compound & symmetry & case & functional & remark & result \\
\hline
Au3Ca4Sb & #139 & silver on the gold site (14-fold site), substituted fraction x = 1/12 & DFT-PBEsol & - & substitutional energy 0.77 eV \\
NpSi2 & C2/c & Zr substituting for Np, 1 in 8 & DFT (LDA) & - & DOS within ~0.4 eV of E_F 1.709 states/eV per atom; spin polarisation near the Fermi level 9.69 %; total spin magnetic moment of the cell 3.666 μB; largest atomic spin magnetic moment 3.234 μB \\
Ca5S4Se & #12 & (010) surface, 8.0-Å-thick slab & DFT-r2SCAN & - & valence band maximum below the vacuum level 4.67 eV \\
MoW3O8 & #8 & neutral missing tungsten atom (site 1 of 3), 36 atoms per supercell & DFT-HSE06 & - & DOS within ~0.4 eV of E_F 0.094 states/eV per atom \\
Zn5SSe2Te2 & #8 & (010) surface, 4.1-Å-thick slab & DFT-HSE06 & - & conduction band minimum below the vacuum level 2.84 eV \\
VTi3C2N2 & #8 & neutral missing nitrogen atom (next to 5 Ti and 1 V), 32-atom host supercell, chemical potentials taken from the elemental phases & TM & doubtful: it includes the strain energy of another functional's geometry & defect formation enthalpy ΔH_f 2.42 eV \\
ZnPt2Rh & - & (100)-oriented film, film thickness ca. 8 Å, Miller indices {110} in the underlying tetragonal lattice, Pd substitution at the outermost Pt positions & DFT-r2SCAN & - & DOS within ~0.2 eV of E_F 0.923 states/eV per atom \\
GaRhVTi & #216 & - & DFT-r2SCAN & - & a 6.132 angstrom; mass density 7.819 g/cc; nearest-neighbor distance averaged over all atoms 2.655 angstrom; shortest interatomic contact 2.655 angstrom \\
PdLuAs & #157 & neutral palladium self-interstitial, 27-atom host supercell, chemical potentials taken from the elemental phases & DFT-r2SCAN & - & defect formation enthalpy ΔH_f 2.53 eV \\
Ga2Ag2S3Te & #5 & bromine on the sulfur site (site 1 of 2), substituted fraction x = 1/12 & vdW-DF3-opt2 & doubtful: it includes the strain energy of another functional's geometry & substitutional energy 0.98 eV \\
SnPt2Y2 & #127 & (100) surface, 7.6-Å-thick slab & r²SCAN+SOC & - & DOS within ~0.2 eV of E_F 0.595 states/eV per atom \\
Al2S2Se & #12 & ultrathin sheet, layer count 2 & rVV10 & doubtful & electron effective mass m* 0.91 m0 \\
A15 IrNb3 & - & rhenium on the niobium site, substituted fraction x = 1/24 & r²SCAN-L & - & DOS within ~0.4 eV of E_F 0.794 states/eV per atom \\
MoTi2Si2 & #127 & neutral titanium-on-molybdenum antisite defect, 40-atom host supercell, chemical potentials taken from the elemental phases & DFT (LDA) & doubtful: it includes the strain energy of another functional's geometry & defect formation enthalpy ΔH_f -0.49 eV \\
Sc4V3FeO12 & P-1 & - & DFT-r2SCAN & - & ΔE_f -3.09 eV atom⁻¹ \\
PtRh & #129 & (001) surface, 7.7-Å-thick slab & DFT-HSE06 & - & work function 5.51 eV \\